Simulation summary

Ta<sub>2</sub>CoIrGe<sub>2</sub> (Pm, No. 6)
functional: r2SCAN shifted to the HSE06 gap
calculated onset energy in excess of the band gap E<sub>g</sub>: 0.60 eV
photon energy hν at the 10 per micron onset of direct absorption: 2.54 eV
direct optical absorption coefficient α at λ = 589 nm: 0.64 per μm
photovoltaic efficiency limit of a 0.5 μm film from direct optical transitions: 14.9 %

PuAgF6 (P-31c, No. 163)
functional: r2SCAN shifted to the HSE06 gap
calculated onset energy in excess of the band gap E<sub>g</sub>: 0.49 eV
photon energy hν at the 10 per micron onset of direct absorption: 2.21 eV
direct optical absorption coefficient α at λ = 589 nm: 0.0090 per μm
photovoltaic efficiency limit of a 0.5 μm film from direct optical transitions: 16.0 %

URb3I2Br6 (C2/m, No. 12)
functional: r2SCAN+U shifted to the HSE06 gap
calculated onset energy in excess of the band gap E<sub>g</sub>: 0.05 eV
photon energy hν at the 10 per micron onset of direct absorption: 1.61 eV
direct optical absorption coefficient α at λ = 589 nm: 12 per μm
photovoltaic efficiency limit of a 0.5 μm film from direct optical transitions: 26.6 %

Cu2InO4 (I41/a)
functional: r2SCAN shifted to the HSE06 gap
calculated onset energy in excess of the band gap E<sub>g</sub>: 0.10 eV
photon energy hν at the 10 per micron onset of direct absorption: 1.88 eV
direct optical absorption coefficient α at λ = 589 nm: 34 per μm
photovoltaic efficiency limit of a 0.5 μm film from direct optical transitions: 23.7 %

LiBi<sub>3</sub>S<sub>5</sub> (C2/m, No. 12)
functional: r2SCAN shifted to the HSE06 gap
calculated onset energy in excess of the band gap E<sub>g</sub>: 0.15 eV
photon energy hν at the 10 per micron onset of direct absorption: 2.42 eV
direct optical absorption coefficient α at λ = 589 nm: 2.7 per μm
photovoltaic efficiency limit of a 0.5 μm film from direct optical transitions: 23.6 %

AuAlTe2 (P1)
functional: r2SCAN+rVV10 shifted to the HSE06 gap
calculated onset energy in excess of the band gap E<sub>g</sub>: 0.35 eV
photon energy hν at the 10 per micron onset of direct absorption: 2.45 eV
direct optical absorption coefficient α at λ = 589 nm: 2.6 per μm
photovoltaic efficiency limit of a 0.5 μm film from direct optical transitions: 19.6 %

S (P212121)
functional: r2SCAN+rVV10 shifted to the HSE06 gap
calculated onset energy in excess of the band gap E<sub>g</sub>: 0.32 eV
photon energy hν at the 10 per micron onset of direct absorption: 3.48 eV
direct optical absorption coefficient α at λ = 589 nm: 0.00 per μm
photovoltaic efficiency limit of a 0.5 μm film from direct optical transitions: 6.8 %

CaBiGaO<sub>4</sub> (Cmcm, No. 63)
functional: r2SCAN shifted to the HSE06 gap + spin-orbit coupling
calculated onset energy in excess of the band gap E<sub>g</sub>: 0.53 eV
photon energy hν at the 10 per micron onset of direct absorption: 3.12 eV
direct optical absorption coefficient α at λ = 589 nm: 0.00 per μm
photovoltaic efficiency limit of a 0.5 μm film from direct optical transitions: 4.9 %

Na<sub>2</sub>BaPu<sub>2</sub>O<sub>7</sub> (I4/mmm, No. 139)
functional: r2SCAN shifted to the HSE06 gap
calculated onset energy in excess of the band gap E<sub>g</sub>: 0.49 eV
photon energy hν at the 10 per micron onset of direct absorption: 3.70 eV
direct optical absorption coefficient α at λ = 589 nm: 0.00 per μm
photovoltaic efficiency limit of a 0.5 μm film from direct optical transitions: 4.1 %

Ba4BiAsO (I4mm)
functional: r2SCAN shifted to the HSE06 gap + spin-orbit coupling
calculated onset energy in excess of the band gap E<sub>g</sub>: 0.10 eV
photon energy hν at the 10 per micron onset of direct absorption: 1.98 eV
direct optical absorption coefficient α at λ = 589 nm: 13 per μm
photovoltaic efficiency limit of a 0.5 μm film from direct optical transitions: 22.5 %

AgScSe<sub>2</sub> (P-42<sub>1</sub>m, No. 113)
functional: r2SCAN shifted to the HSE06 gap
calculated onset energy in excess of the band gap E<sub>g</sub>: 0.68 eV
photon energy hν at the 10 per micron onset of direct absorption: 2.45 eV
direct optical absorption coefficient α at λ = 589 nm: 1.7 per μm
photovoltaic efficiency limit of a 0.5 μm film from direct optical transitions: 14.6 %

MnTiO<sub>4</sub> (P2<sub>1</sub>/c, No. 14)
functional: r2SCAN+U shifted to the HSE06 gap
calculated onset energy in excess of the band gap E<sub>g</sub>: 0.55 eV
photon energy hν at the 10 per micron onset of direct absorption: 3.07 eV
direct optical absorption coefficient α at λ = 589 nm: 0.00 per μm
photovoltaic efficiency limit of a 0.5 μm film from direct optical transitions: 5.8 %

Cs<sub>2</sub>K<sub>2</sub>ZnSb<sub>2</sub> (R-3m, No. 166)
functional: r2SCAN+rVV10 shifted to the HSE06 gap
calculated onset energy in excess of the band gap E<sub>g</sub>: 0.63 eV
photon energy hν at the 10 per micron onset of direct absorption: 2.30 eV
direct optical absorption coefficient α at λ = 589 nm: 1.4 per μm
photovoltaic efficiency limit of a 0.5 μm film from direct optical transitions: 15.4 %

Fr2Li2HfTe4 (C222)
functional: r2SCAN+rVV10 shifted to the HSE06 gap
calculated onset energy in excess of the band gap E<sub>g</sub>: 0.55 eV
photon energy hν at the 10 per micron onset of direct absorption: 3.27 eV
direct optical absorption coefficient α at λ = 589 nm: 0.00 per μm
photovoltaic efficiency limit of a 0.5 μm film from direct optical transitions: 4.3 %

K2AcPuTe4 (P2/m)
functional: r2SCAN+rVV10 shifted to the HSE06 gap
calculated onset energy in excess of the band gap E<sub>g</sub>: 0.23 eV
photon energy hν at the 10 per micron onset of direct absorption: 3.46 eV
direct optical absorption coefficient α at λ = 589 nm: 0.00 per μm
photovoltaic efficiency limit of a 0.5 μm film from direct optical transitions: 12.5 %

KSbPo<sub>2</sub> (C2/c, No. 15)
functional: r2SCAN+rVV10 shifted to the HSE06 gap
calculated onset energy in excess of the band gap E<sub>g</sub>: 0.10 eV
photon energy hν at the 10 per micron onset of direct absorption: 1.84 eV
photovoltaic efficiency limit of a 0.5 μm film from direct optical transitions: 26.9 %

Rb<sub>3</sub>DySc<sub>2</sub>Te<sub>6</sub> (C2/m, No. 12)
functional: r2SCAN+rVV10 shifted to the HSE06 gap
remark: 4f levels left out
calculated onset energy in excess of the band gap E<sub>g</sub>: 0.72 eV
photon energy hν at the 10 per micron onset of direct absorption: 2.54 eV
direct optical absorption coefficient α at λ = 589 nm: 0.00 per μm
photovoltaic efficiency limit of a 0.5 μm film from direct optical transitions: 9.1 %

CsBa2US5 (Immm)
functional: r2SCAN+rVV10 shifted to the HSE06 gap
calculated onset energy in excess of the band gap E<sub>g</sub>: 0.29 eV
photon energy hν at the 10 per micron onset of direct absorption: 2.99 eV
direct optical absorption coefficient α at λ = 589 nm: 0.00 per μm
photovoltaic efficiency limit of a 0.5 μm film from direct optical transitions: 10.8 %

ordered Tl<sub>2</sub>Te<sub>0.5</sub>Se<sub>0.5</sub> (P2<sub>1</sub>/m, No. 11)
functional: r2SCAN+rVV10 shifted to the HSE06 gap
calculated onset energy in excess of the band gap E<sub>g</sub>: 0.50 eV
photon energy hν at the 10 per micron onset of direct absorption: 1.50 eV
direct optical absorption coefficient α at λ = 589 nm: 42 per μm
photovoltaic efficiency limit of a 0.5 μm film from direct optical transitions: 14.8 %

BaMnTcO6 (P312)
functional: r2SCAN+U shifted to the HSE06 gap
calculated onset energy in excess of the band gap E<sub>g</sub>: 0.11 eV
photon energy hν at the 10 per micron onset of direct absorption: 2.92 eV
direct optical absorption coefficient α at λ = 589 nm: 2.0 per μm
photovoltaic efficiency limit of a 0.5 μm film from direct optical transitions: 14.5 %

LiPuCl<sub>6</sub> (P-31m, No. 162)
functional: r2SCAN+rVV10 shifted to the HSE06 gap
calculated onset energy in excess of the band gap E<sub>g</sub>: 0.21 eV
photon energy hν at the 10 per micron onset of direct absorption: 2.96 eV
direct optical absorption coefficient α at λ = 589 nm: 0.00 per μm
photovoltaic efficiency limit of a 0.5 μm film from direct optical transitions: 15.9 %

SrBe<sub>2</sub>As<sub>2</sub> (P-3m1, No. 164)
functional: r2SCAN shifted to the HSE06 gap
calculated onset energy in excess of the band gap E<sub>g</sub>: 0.98 eV
photon energy hν at the 10 per micron onset of direct absorption: 2.47 eV
direct optical absorption coefficient α at λ = 589 nm: 0.63 per μm
photovoltaic efficiency limit of a 0.5 μm film from direct optical transitions: 9.8 %

Ca<sub>2</sub>YMoO<sub>6</sub> (P2<sub>1</sub>/c, No. 14)
functional: r2SCAN+U shifted to the HSE06 gap
calculated onset energy in excess of the band gap E<sub>g</sub>: 0.60 eV
photon energy hν at the 10 per micron onset of direct absorption: 2.05 eV
direct optical absorption coefficient α at λ = 589 nm: 12 per μm
photovoltaic efficiency limit of a 0.5 μm film from direct optical transitions: 10.1 %

LaCoN<sub>3</sub> (P-1, No. 2)
functional: r2SCAN shifted to the HSE06 gap
calculated onset energy in excess of the band gap E<sub>g</sub>: 0.27 eV
photon energy hν at the 10 per micron onset of direct absorption: 1.63 eV
direct optical absorption coefficient α at λ = 589 nm: 39 per μm
photovoltaic efficiency limit of a 0.5 μm film from direct optical transitions: 23.4 %

Li<sub>2</sub>TiVO<sub>4</sub> (P2/m, No. 10)
functional: r2SCAN+U shifted to the HSE06 gap
calculated onset energy in excess of the band gap E<sub>g</sub>: 0.36 eV
photon energy hν at the 10 per micron onset of direct absorption: 1.33 eV
photovoltaic efficiency limit of a 0.5 μm film from direct optical transitions: 19.8 %

Ba<sub>2</sub>Ac<sub>2</sub>Mn<sub>4</sub>O<sub>11</sub> (Cmmm, No. 65)
functional: r2SCAN+U shifted to the HSE06 gap
calculated onset energy in excess of the band gap E<sub>g</sub>: 0.85 eV
photon energy hν at the 10 per micron onset of direct absorption: 2.42 eV
direct optical absorption coefficient α at λ = 589 nm: 0.00 per μm
photovoltaic efficiency limit of a 0.5 μm film from direct optical transitions: 8.7 %

Ag2Cr3NbS8 (P2221)
functional: r2SCAN shifted to the HSE06 gap
calculated onset energy in excess of the band gap E<sub>g</sub>: 0.09 eV
photon energy hν at the 10 per micron onset of direct absorption: 1.29 eV
direct optical absorption coefficient α at λ = 589 nm: 24 per μm
photovoltaic efficiency limit of a 0.5 μm film from direct optical transitions: 21.5 %

Rb<sub>2</sub>PbZn<sub>2</sub>S<sub>4</sub> (C2/m, No. 12)
functional: r2SCAN+rVV10 shifted to the HSE06 gap
calculated onset energy in excess of the band gap E<sub>g</sub>: 0.81 eV
photon energy hν at the 10 per micron onset of direct absorption: 3.86 eV
direct optical absorption coefficient α at λ = 589 nm: 0.00 per μm
photovoltaic efficiency limit of a 0.5 μm film from direct optical transitions: 3.5 %

LiTl<sub>3</sub>S<sub>2</sub> (C2/m, No. 12)
functional: r2SCAN+rVV10 shifted to the HSE06 gap
calculated onset energy in excess of the band gap E<sub>g</sub>: 0.52 eV
photon energy hν at the 10 per micron onset of direct absorption: 2.37 eV
direct optical absorption coefficient α at λ = 589 nm: 5.1 per μm
photovoltaic efficiency limit of a 0.5 μm film from direct optical transitions: 15.1 %

CsNaCeBr<sub>6</sub> (P-31c, No. 163)
functional: r2SCAN+rVV10 shifted to the HSE06 gap
calculated onset energy in excess of the band gap E<sub>g</sub>: 0.16 eV
photon energy hν at the 10 per micron onset of direct absorption: 2.92 eV
direct optical absorption coefficient α at λ = 589 nm: 0.00 per μm
photovoltaic efficiency limit of a 0.5 μm film from direct optical transitions: 6.0 %

SrAgSeF (P4/nmm, No. 129)
functional: r2SCAN shifted to the HSE06 gap
calculated onset energy in excess of the band gap E<sub>g</sub>: 0.03 eV
photon energy hν at the 10 per micron onset of direct absorption: 3.63 eV
direct optical absorption coefficient α at λ = 589 nm: 1.3 per μm
photovoltaic efficiency limit of a 0.5 μm film from direct optical transitions: 20.0 %

MgZn<sub>2</sub>N<sub>2</sub> (P-3m1, No. 164)
functional: r2SCAN shifted to the HSE06 gap
calculated onset energy in excess of the band gap E<sub>g</sub>: 0.02 eV
photon energy hν at the 10 per micron onset of direct absorption: 2.68 eV
direct optical absorption coefficient α at λ = 589 nm: 6.9 per μm
photovoltaic efficiency limit of a 0.5 μm film from direct optical transitions: 31.1 %